With HSE06, we obtain for 2H-Si0.5Ge0.5 (at p = 2 GPa) a lowest q = 0 optical phonon frequency ν_opt (minus sign if imaginary) of 74.17 cm⁻¹.

With r2SCAN+D4, we obtain for wurtzite ZnSe (P63mc) (-1.5% biaxial strain in the (10-10) plane) an E_strained − E_unstrained of 3.859 meV/atom and a ⟨σ∥⟩ (tension positive) of -1.849 GPa.

With PBEsol, we obtain for PbSn4Se5 (R-3m) a lowest q = 0 optical phonon frequency ν_opt (minus sign if imaginary) of 36.39 cm⁻¹.

Calculations on In2ZnSnN4 (Pm) with PBEsol yield a lowest q = 0 optical phonon frequency ν_opt (minus sign if imaginary) of 80.47 cm⁻¹.

With PET-MAD-S 1.6 (machine-learned potential), we obtain for Cs2Rb2Au2AsP (Pm) a speed of sound (shear waves, polycrystal) of 1.232 km/s and a Debye temperature from elastic constants of 126.2 K.

Calculations on InGa3N3As (P3m1) with r2SCAN (remark: without LO-TO splitting) yield a highest-frequency Γ mode without LO–TO splitting of 632 cm⁻¹.

With r2SCAN+rVV10, we obtain for tetragonal intermetallic AgNi7 (P4/mmm) a magnetization M of 0.61 μB per atom.

With PBEsol, we obtain for InGa2BSb3P (Cm) (-1% biaxial strain in the (010) plane) (remark: without LO-TO splitting) a highest-frequency Γ mode without LO–TO splitting of 592 cm⁻¹.